Computed values

AlGaPAs (Pmm2), 3 + 3 superlattice | DFT (LDA) | mean electron mass: 0.30 electron masses
orthorhombic ZnMgSe2 (Pmc2_1), superlattice with 1/1 periodicity | BLYP+D3 | mean electron mass: 0.15 electron masses
cubic perovskite AlLaO3 | mBJ (remark: doubtful) | mean electron mass: 8.55 electron masses
Pb2HfZrO6 (P4mm), 1 + 1 superlattice | DFT-PBEsol | mean electron mass: 0.32 electron masses
tetragonal GaAlP2 (P-4m2), superlattice with 3/3 periodicity | DFT-PBEsol (remark: doubtful) | mean electron mass: 0.35 electron masses
rhombohedral InScB2O6 (R-3), superlattice with 1/1 periodicity | DFT (LDA) | mean electron mass: 0.72 electron masses
monoclinic Al4P2AsSb (Cm) | DFT-PBEsol (remark: doubtful) | mean electron mass: 0.32 electron masses
orthorhombic CuCsS2 (Cmcm) | DFT-PBEsol | mean electron mass: 0.95 electron masses
tetragonal TiZrBa2O6 (P4/mmm), superlattice with 2/2 periodicity | PBE+U | mean electron mass: 0.73 electron masses
cubic SnSiO4 (F-43m) | DFT-PBEsol | mean electron mass: 0.48 electron masses
tetragonal Al2SbAs (P-4m2), superlattice with 1/1 periodicity | DFT-PBEsol | mean electron mass: 0.13 electron masses
triclinic Al2GaInAs3Sb (P1), superlattice with 1/1 periodicity | DFT-PBE | mean electron mass: 0.07 electron masses
monoclinic Ga2Al2P3As (Pm), superlattice with 2/2 periodicity | AM05 | mean electron mass: 0.32 electron masses
orthorhombic GaAl2P2As (Imm2) | MS2 (remark: doubtful) | mean electron mass: 0.33 electron masses
trigonal Zn2SeS (P3m1), superlattice with 4/4 periodicity | DFT-PBE | mean electron mass: 0.13 electron masses
orthorhombic ZnCd2SeSTe (Pmm2), superlattice with 1/1 periodicity | DFT-PBE | mean electron mass: 0.07 electron masses